compound & system & method & remark & result \\
\hline
hexagonal La$_{2}$O$_{3}$(0001) hydroxylated to 10.0 OH/nm² & reaction O-H* + O-Ta(NtBu)(NEt2)2* → (O)2Ta(NtBu)(NEt2)* + HNEt2 (later ligand exchange; following O-H* + Ta(NtBu)(NEt2)3 → O-Ta(NtBu)(NEt2)2* + HNEt2; the grafted Ta is bonded to one O and one OH of the surface), cell cross-section 1.20 nm² parallel to the surface & RPBE//r²SCAN+rVV10 & not checked against measurements; may be largely strain; other bonds change too & reaction energy (to the separated products) -0.17 eV; reaction energy (to the adsorbed products, before desorption) 0.47 eV; desorption energy of the gaseous product -0.64 eV \\
elementary step CH$_{3}$CH(CH$_{3}$)NCHCHNC(CH$_{3}$)CH$_{3}$* + * → CH$_{3}$C(CH$_{3}$)NCHCH* + CH$_{3}$CH(CH$_{3}$)N* on Al-terminated Ni$_{2}$Al$_{3}$(10$\bar{1}$1) & - & r²SCAN+rVV10//rev-vdW-DF2 & not checked against measurements & reaction energy (each species adsorbed separately) -0.57 eV \\
the reaction Ni(EtCp)* + H* → Ni* + EtCpH* on Ni/Si-terminated NiSi(010) (axes b < a < c) & EtCpH: 1-ethylcyclopentadiene & rev-vdW-DF2 & this method puts whole depositions too far uphill & reaction energy (each species adsorbed separately) -0.32 eV \\
α-cristobalite SiO$_{2}$(101) at a hydroxyl coverage of 4.9 nm⁻² (one OH per silanol Si) & reaction Ga-O-H* + SiH(NMe2)3 → Ga-O-SiH(NMe2)2* + HNMe2 (next cycle's ligand exchange; following O-H* + GaMe3 → O-GaMe2* + CH4 and then O-GaMe2* + H2O → O-GaMe(OH)* + CH4 and then O-GaMe(OH)* + H2O → O-Ga(OH)2* + CH4; the grafted Ga is bonded to one O and one OH of the surface), calculated in a cell of 1.63 square nanometers & HSE06-D3(BJ)//r²SCAN+rVV10 with a ωB97M-V cluster correction & not checked against measurements; the starting surface has a lower form & reaction energy (from the separated reactants to the separated products) -1.33 eV \\
CH$_{3}$NC(CH)N* → CH$_{3}$NCCH* + N*, Al/Cu-terminated θ-CuAl$_{2}$(101) & - & rev-vdW-DF2 & not checked against measurements; the surface itself rearranges & reaction energy (each species adsorbed separately) 0.53 eV \\
SiHF$_{2}$(a) → SiF$_{2}$(a) + H(a) on the Rh(100) facet & - & optB88-vdW//rev-vdW-DF2 & not checked against measurements & reaction energy (each species adsorbed separately) -0.98 eV \\
Si(100)-(2×1):OH,H (1 OH + 1 H per dimer, all OH on one side of the row) & reaction O-H* + O-Sn(NMe2)3* → (O)2Sn(NMe2)2* + HNMe2 (later ligand exchange; following O-H* + Sn(NMe2)4 → O-Sn(NMe2)3* + HNMe2; the grafted Sn is bonded to one O of the surface), calculated in a cell of 1.18 square nanometers & r²SCAN+rVV10 & not checked against measurements; may be largely strain & reaction energy (to the separated products) 0.37 eV; reaction energy (to the adsorbed products, before desorption) -0.27 eV; desorption energy of the gaseous product 0.64 eV \\
surface reaction MoF$_{6}$* + SiH$_{3}$* → MoF$_{5}$* + SiH$_{3}$F* on the mixed Mo/Si-terminated (110) surface of tetragonal MoSi$_{2}$ & - & RPBE//rev-vdW-DF2 & this method puts whole depositions too far uphill & reaction energy (each species adsorbed separately) -1.66 eV \\